Computed values

Formula, Space group, Case, Functional, Remark, Result
CH3OH* → CH2OH* + H* on EtCp-precovered Ir(211) (1.6 EtCp/nm²), -, in-plane cell area 1.82 nm², r2SCAN+rVV10//rev-vdW-DF2, not checked against measurements, "energy change of the surface reaction, each species adsorbed on its own -0.86 eV"
amorphous In-Ga-Zn oxide (In:Ga:Zn = 4:1:1), -, "O atom (bonded to 3 In, 1 Ga and 1 Zn; to 3 In and 1 Ga without the defect; 2.65 Å from the defect) at an O vacancy holding two H (charge 0; as two H on metals; the missing O was bonded to 3 In and 1 Zn; nearest metals In at 2.2 Å, Zn at 2.2 Å, In at 2.3 Å, In at 2.5 Å and Ga at 3.2 Å)", LAK on r2SCAN geometries, such values missed their lab check; a learned potential made the glass, electric quadrupole coupling constant C_Q of the O-17 nucleus -1.88 MHz
SiH4* + I* → SiH3* + HI* on Si-terminated Mo3Si(110) with an I precoverage of 5.9 per nm², -, in-plane cell area 1.35 nm², harmonic transition-state theory on RPBE//rev-vdW-DF2, -, base-10 logarithm of the per-site forward rate constant in s⁻¹ at 200 °C and unit coverages -7.3; base-10 logarithm of the per-site forward rate constant in s⁻¹ at 300 °C and unit coverages -4.3; base-10 logarithm of the per-site forward rate constant in s⁻¹ at 400 °C and unit coverages -2.2
HfZrO4, "Pc, No. 7", "Al_Hf-W_Hf, polar orthorhombic phase, Hf and Zr in alternate (001) planes, charge -2, spin 3/2, about C1 symmetry, nucleus: O with 1 Al at 1.87 Å and 2 Zr at 2.01 to 2.15 Å, 3.06 Å from the atom with the most spin", HSE06 hybrid DFT, -, l = 1 component of the spin population in the atom's PAW sphere 0.015 electrons
pristine Cu2O(111), -, "surface Cu atom (bonded to O; 1.1 Å below the adsorbate-free surface's top heavy atom; one of 4 alike) beside reacted 1,3-dimethylimidazol-2-ylidene (turned into C5H8N2O (with O from the slab, with no bond to the surface)), areal coverage of 0.81 per square nanometer", HSE06 ΔSCF on r2SCAN+rVV10 geometries, "its lab check passed, but had no case like this; another termination may be more stable; the surface is metastable, as it has a lower form; includes a rearrangement of the slab; other products may be lower; less sure for a transition metal in a compound", Cu 2p3/2 binding energy shift relative to the substrate peak 0.19 eV
gaseous SbMe2(NHtBu), -, name: (tert-butylamido)dimethylantimony, PBE0-D3(BJ)//ωB97X-D3(BJ), not checked against measurements; the ion is at best metastable, EA (adiabatic) -0.63 eV; anion VDE 0.83 eV
individual rhenium atom adsorbed on Si(111) whose outermost atoms are each terminated by one fluorine atom, -, -, DFT (PBEsol), "the same calculation in r2SCAN+rVV10 missed its lab check on barriers; the adatom is metastable, as it's lower once it enters or rearranges the surface; it may sink or react before it hops; an idealized termination", hopping diffusion barrier E_hop along the lowest-barrier direction 2.380 eV
bare β-Si3N4(0001), -, "reaction AlMe3 → AlMe2* + Me* (dissociative adsorption), 1.50 nm² cell", r2SCAN+rVV10, other bonds change too, zero-point-energy change from the separated reactants to the product 0.19 eV
reaction Ru(EtCp)(dmpd)* → Ru(dmpd)* + (EtCp)* on Ru(10-15) precovered with 5.9 NH per nm², -, "1.69 nm² cell, dmpd: 2,4-dimethylpentadienyl", optB88-vdW//rev-vdW-DF2, "the same calculation in rev-vdW-DF2 missed its lab check on clean surfaces' barriers; the barrier may be far too high, as the path may not begin at the reactant's lowest pose; the saddle has no imaginary mode on a rigid slab; the layer rearranges into a higher form than its reference, and a lower one may exist; the search may have missed a lower arrangement of the layer; the clean surface's value is doubtful; it binds differently on the clean surface", "coverage-induced shift of the transition-state energy from its clean-surface value, both relative to the gas phase 2.43 eV"
"adsorbed SiH3SiH2SiH2 on tetragonal WSi2(112) (Si termination, 12.9 O/nm² preadsorbed)", -, in-plane cell area 1.24 nm², rev-vdW-DF2, the surface itself rearranges; may include a further rebuilding of the surface, Bader charge on the adsorbate (net) -0.02 e; adsorption-induced work function change -0.63 eV; highest adsorbate normal-mode frequency (harmonic approximation) 2187 1/cm
"Ge(100)-(2×1), with one Cl on each dimer atom, after adsorbing 12.5 O per nm²", -, "removal of one surface atom as GeO(g), 1.28 nm² cell", r2SCAN+rVV10, "not checked against measurements; a rebuilt layer, which a real surface needn't reach; an upper bound", "E_rem, lowest value among the sites found, any ligands sourced from the surface 3.66 eV"
ferroelectric orthorhombic HfO2, -, "Al_Hf-F_O, charge -1, spin 1/2, on the O site with 3 Hf at a mean 2.10 Å, about C1 symmetry, nucleus: Hf with 7 O at 2.05 to 2.28 Å, 3.24 Å from the atom with the most spin", HSE06 hybrid DFT, this charge is never the stable one; the electron may be partly the host's own, Voronoi spin population of the atom 0.216 electrons; atomic s spin population ρs (PAW sphere) 0.001 electrons; l = 1 component of the spin population in the atom's PAW sphere 0.004 electrons; integrated d spin density inside the atomic PAW sphere 0.170 electrons
non-crystalline Ga2O3, -, "O atom (bonded to 3 Ga; to 4 Ga without the defect; 2.73 Å from the defect) at an O vacancy (charge 0; the missing O was bonded to 3 Ga; nearest metals Ga at 1.6 Å, Ga at 1.7 Å, Ga at 1.8 Å, Ga at 3.2 Å and Ga at 3.4 Å)", r2SCAN meta-GGA, such values missed their lab check; a learned potential made the glass, electric quadrupole coupling constant C_Q of the O-17 nucleus 4.22 MHz; quadrupole asymmetry parameter η 0.86
4H-SiC, -, "complex formed by a vanadium atom occupying a Si lattice site and a Si vacancy, 4H polytype, charge -2, spin 1/2, on the hexagonal site of Si and the quasi-cubic site of Si, about C1 symmetry, nucleus: Si with 4 C at 1.83 to 1.91 Å, 1.83 Å from the atom with the most spin, the higher in isotropic coupling's size of 2 such", r2SCAN on HSE06 geometries, the ground state is unsure; the isotropic part lacks core polarization, Fermi-contact hyperfine coupling a for silicon-29 29.1 MHz; A_dip(²⁹Si) (A∥ = A_iso + 2A_dip) 0.99 MHz
glassy La2O3, -, "reaction La-O + NH3 → La-NH2 + H-O of one molecule with one La-O bond, one typical site: 2.36 Å bond, attacked La with 6 O neighbors, leaving O with 4 La neighbors, angles to the bond 100°, 120° and 133°", rev-vdW-DF2 on r2SCAN+rVV10 geometries, the same calculation in r2SCAN+rVV10 missed its lab check on reaction energies; a learned potential made the glass; other bonds change too; the search is unsure in glasses with a metal; the attacked bond doesn't fully break, "energy of reaction from the separated gas molecule and glass, negative when energetically favored 0.53 eV"
R3m-structured InGaZnO4 with 4.9×10²⁰ Ti atoms per cubic centimeter in place of 4% of its Zn atoms, -, "crystal with separate Ga and Zn layers, neutral dopants in a periodic supercell, undoped r2SCAN lattice parameters, without SOC", r2SCAN meta-GGA, not checked against measurements, "mean energy of the lowest Ti d manifold in the conduction band above the VB edge 3.37 eV; minimum energy of the lowest Ti d level in the CB, measured from the valence band maximum 3.35 eV; lowest CB-resonant Ti d band top above the valence-band top 3.40 eV; electron filling of the lowest Ti d-derived level in the conduction band 0.0 %; percentage of the lowest Ti d level in the conduction band residing on Ti 74 %"
alpha-quartz SiO2, -, "Ga_Si-Li_i, charge -1, spin 1/2, about C1 symmetry, nucleus: O with 1 Si at 1.57 Å and 1 Ga at 1.85 Å, 1.85 Å from the atom with the most spin", PBEsol on HSE06 geometries, this charge is never the stable one, isotropic ¹⁷O hyperfine constant A_iso -60.5 MHz; ¹⁷O anisotropic HFCC A_aniso (A∥ = A_iso + 2A_aniso) -5.70 MHz; CQ(¹⁷O) -4.11 MHz; Voronoi spin population of the atom 0.044 electrons
amorphous InGaZnO4 (cooled at 270 K/ps), -, "O atom (neighbours Ga at 1.83 Å (which has 4 O), Ga at 1.84 Å (4 O), In at 2.17 Å (5 O)), defect-free, quenched sample 6, 1 eV broadening, energy scale calibrated to ZnO's measured peak", r2SCAN with a full core hole, such values missed their lab check; a learned potential made the glass, O K-edge XANES onset energy at σ = 0.25 Mb 532.56 eV; O K-edge XAS centroid (528–548 eV) 538.60 eV; O K-edge XANES peak energy (peak 1 of 2) 534.5 eV; O K-edge NEXAFS peak energy (2nd peak out of 2) 538.2 eV
monoclinic ZrO2, -, "Sr_Zr-Ta_Zr, charge -2, spin 1/2, about C1 symmetry, nucleus: Zr with 7 O at 1.99 to 2.32 Å, 3.92 Å from the atom with the most spin", PBEsol on HSE06 geometries, -, Voronoi spin population of the atom 0.051 electrons
(01-12) CrF3 at the fivefold site, -, "reaction Cr* + 3 F* + 2 Al(CH3)3(g) → Cr vacancy + CrF(CH3)2(g) + 2 AlF(CH3)2(g) at a top Cr atom (originally bonded to 5 F), surface area of 1.27 nm² per cell", RPBE//r2SCAN+rVV10, r2SCAN+rVV10 missed its lab check on which materials etch; includes a rearrangement of the surface; its electronic state is in doubt, "overall reaction energy, normalised to the number of atoms removed 2.15 eV"
elementary step Si2H6* → SiH3SiH2* + H* on the Si-terminated (011) surface of MnP-type RhSi (axes b < a < c), -, -, harmonic transition-state theory on RPBE//rev-vdW-DF2, further bonds break past the saddle, "log10(k1/s⁻¹), forward step, T = 200 °C 12.8; log10(k1/s⁻¹), forward step, T = 300 °C 12.8; log10(k1/s⁻¹), forward step, T = 400 °C 12.9; log10 of the reaction probability per incident gas molecule at 300 °C -5.2"
Co, "P6_3/mmc, No. 194", "strained along the (0001) plane normal, no lateral cell relaxation", RPBE, not checked against measurements; in PBEsol an instability sets in before the peak, "theoretical strength in uniaxial strain, taken at the first true-stress peak 32.6 GPa; nominal tensile strain at the stress maximum 24 %"
amorphous oxide of In and Zn in the atomic ratio 1:1, -, "In atom (bonded to 6 O; 2.33 Å from the defect) at an O vacancy (charge +2; the missing O was bonded to 4 In; nearest metals In at 2.2 Å, In at 2.3 Å, In at 2.4 Å, In at 2.8 Å and Zn at 3.2 Å)", LAK on r2SCAN geometries, "such values missed their lab check, which had only other elements; a learned potential made the glass", indium-115 quadrupolar coupling C_Q -210 MHz
alpha-GaN, -, "Al_Ga-Be_Ga, M_tot = 1 μ_B at q = 0, M_tot = 0 μ_B at q = -1", DD-r2SCAN + one-dimensional multiphonon theory with HSE06 coupling, "from an extrapolated curve; other routes probably dominate; such values missed their lab check badly, and real capture can be far faster", "direct multiphonon hole capture cross-section at 300 K, charge state -1 5.4e-17 cm²"
MoBr4(g) + (10/3) SiH3N(CH3)2(g) ⟶ MoSi2(s) + (4/3) SiBr3N(CH3)2(g) + 2 CH3NCH2(g) + 6 H2(g), -, -, ωB97M(2) with measured sublimation enthalpies and rev-vdW-DF2's formation energy of the solid, the same calculation in ωB97M-V missed its lab check, reaction enthalpy at 298 K -2.30 eV
bare TiN(100), -, "surface Ti atom (bonded to 5 N, and to Cl of the adsorbate; level with the adsorbate-free surface's top heavy atom; one of 5 alike) beside the adsorbed product of the step WCl5 → WCl4* + Cl*, coverage 0.86 per nm²", PBEsol ΔSCF on r2SCAN+rVV10 geometries, "its lab check passed, but had no case like this; may be in another magnetic state; the product may have lower forms", Ti 2p3/2 binding energy shift relative to the substrate peak 0.18 eV
single Ag impurity atom in a borosilicate glass of composition four B to 15 Si, -, "lowest-energy site per supercell, averaged over supercells", HSE06 on r2SCAN geometries, not checked against measurements; the glass is a bond-switching model, E(+1/0) - E_VBM 4.71 eV; E(0/-1) - E_VBM 6.22 eV
Si–O bond cleavage in SiH2(GeH3)-OH (a cluster model of SiGe) by H3PO4 in aqueous solution, -, "explicit solvation by 3 extra waters, 1 molar etchant, direct channel, not via an adduct", ωB97M-V/SMD//B3LYP-D4, this method missed its lab check; the change with temperature is unreliable, "overall free-energy barrier ΔG‡ (80 °C, largest climb from the reactants or any earlier minimum) 77.9 kJ/mol; log10 of the pseudo-first-order Eyring rate constant per bond in s⁻¹ at 80 °C and 1 mol/L etchant 1.3; overall free-energy barrier ΔG‡ (160 °C, largest climb from the reactants or any earlier minimum) 93.2 kJ/mol; log10 of the pseudo-first-order Eyring rate constant per bond in s⁻¹ at 160 °C and 1 mol/L etchant 1.7"
amorphous oxide of In and Ga in the atomic ratio 1:1, -, "In atom (neighbours O at 2.06, 2.09, 2.17, 2.17 and 2.23 Å; nearest metal In at 3.09 Å; 2.61 Å from the defect) at an O vacancy (charge +2; the missing O was bonded to 3 In and 1 Ga; nearest metals In at 2.4 Å, In at 2.4 Å, Ga at 2.5 Å, In at 2.6 Å and Ga at 3.1 Å)", r2SCAN meta-GGA, "such values missed their lab check, which had only other elements; a learned potential made the glass; includes a lasting rearrangement of the glass", indium-115 quadrupolar coupling C_Q 281 MHz; quadrupole asymmetry parameter η 0.79
W, "Im-3m, No. 229", "surface step with line direction [-111] on the (211) plane, no reconstruction, monolayer-high, from the (734) vicinal surface with 15.6 Å wide terraces", LDA on rescaled PBEsol geometries, "rough, as it depends on the slab's thickness; such dipoles came out smaller than the few measured ones", step-induced dipole moment μ per edge repeat (μ > 0 lowers the work function) -0.028 D
acid hydrolysis of the Si–Ge bond in the SiGe cluster model Si(GeH3)2(OH)-GeH3 by aqueous H3O⁺, -, "3 additional explicit waters, etchant concentration 1 mol/L, associative mechanism, alternative to the lowest-energy path located", LC-ωPBE-D3(BJ)/SMD//B3LYP-D4, "this method missed its lab check; probably too high, as the hydronium must stay beside the bond; ωB97M-V's barriers for Ge and SiGe are far above those from measured etch rates", "overall free-energy barrier ΔG‡ (25 °C, largest climb from the reactants or any earlier minimum) 162.1 kJ/mol"
CH3OH(ads) → CH3(ads) + OH(ads) on ethylbenzene-precovered Mo(321) (1.2 PhEt per nm²), -, "1.67 nm² cell, PhEt: ethylbenzene", RPBE//rev-vdW-DF2, any barrier to entering the layer is left out, apparent activation energy relative to the gas-phase reactant 0.70 eV